Simulation summary

According to LAK on r2SCAN geometries, a Zn atom (bonded to 4 O and 1 H; to 4 O without the defect; 1.85 Å from the defect) at an O vacancy with one H 2.8 Å away (charge -1; as H on metal; the missing O was bonded to 3 Ga; the metals nearest to the vacant site are Ga at 1.5 Å, Ga at 1.6 Å, Ga at 2.5 Å, Zn at 3.3 Å and Zn at 3.7 Å) in amorphous GaZnO_x (Ga/Zn = 1/2) (remark: such values missed their lab check; a learned potential made the glass; metals trap two of the electrons, and in HSE06 such forms are almost never as stable as charge +1) has a ⁶⁷Zn quadrupole coupling constant (C_Q) of 16.1 MHz.
At the HSE06 on r2SCAN geometries level, a Zn atom (bonded to 4 O; 3.73 Å from the defect) (the lower in coupling of 2 such) at interstitial H (charge -1; as H on metal; nearest metals Ga at 1.6 Å, In at 1.9 Å, Zn at 2.7 Å, Zn at 3.0 Å and Ga at 3.2 Å) in amorphous In-Ga-Zn oxide (In:Ga:Zn = 2:1:3) (remark: such values missed their lab check; a learned potential made the glass; usually not the lowest form at this charge; the sign means little, as η is near 1) shows a ⁶⁷Zn quadrupole coupling constant (C_Q) of -26.8 MHz.